Calculated properties

With PBEsol, we obtain for Ba1 Br1 H1 O1 (P6₃mc, No. 186) (keeping the SrHOBr lattice) (remark: without LO-TO splitting) a highest phonon wavenumber at q = 0 (without LO–TO splitting) of 3613 1/cm.
With PBEsol, we obtain for Ag₂ZnSnS₄ (silver zinc tin sulfide) (I4̄, No. 82) (remark: without LO-TO splitting) a highest phonon wavenumber at q = 0 (without LO–TO splitting) of 333 1/cm.